DFT results

Task: estimate the r2SCAN+rVV10 result for the (331) Heusler MgNi2Sb surface (nonmagnetic calculation) (remark: perhaps lowered by a distortion).
Answer: surface energy γ 1.11 J m⁻²

Task: estimate the r2SCAN result for NdTbS3 (#62) (remark: 4f moments left out).
Answer: total magnetic moment per atom 0.00 μ_B/atom

Task: estimate the isotropic Eliashberg theory in r2SCAN result for ZrNb3C4 (#166).
Answer: r2SCAN-based isotropic Migdal–Eliashberg critical temperature corrected for spin-orbit interaction where applicable 14.0 K

Q: What does r2SCAN+rVV10 give for Zr3C2 (R-3m)?
A: The width of the photon-energy interval showing hyperbolic behaviour is 0.00 eV, the C* (CIE L*C*h) is 0.0, the L* value is 72, the CIELAB red–green component is 0.00, the colour coordinate b* is 0.0 and the lowest plasma energy Ep over electric-field directions is 1.60 eV.

Q: What does HSE06 give for Cu2ZnSiTe2Se2 (#5)?
A: The computed min. direct gap is 1.57 eV, the D_calc is 5.43 g/cm3 and the formation energy ΔEcp relative to the most competing phases is 19 meV/atom.

Task: estimate the derived from AMSET without the carriers' screening of phonons (r2SCAN's bands fitted to HSE06's, with spin-orbit coupling), and from the phonons' Boltzmann equation (r2SCAN+U) result for LN-type zinc metatitanate.
Answer: maximum p-type thermoelectric figure of merit at 300 K (calculated κL) 0.0308

Q: What does r2SCAN give for CuIn3P2Te2 (#115)?
A: The lattice thermal conductivity along the most conductive direction at 300 K (BTE, r2SCAN) is 12.97 W/m·K.

Q: What does Boltzmann equation in the hybrid HSE06 give for ScV2O6 (#8) (temperature: 300) (remark: without scattering by spins)?
A: The average κL at 300 K (HSE06, BTE) is 2.75 W/m·K, the phonon thermal conductivity κph in the direction where it is lowest, from the Boltzmann equation with HSE06 at 300 K is 1.91 W/m·K and the κL anisotropy (max/min) at 300 K from the HSE06 phonon BTE is 1.97.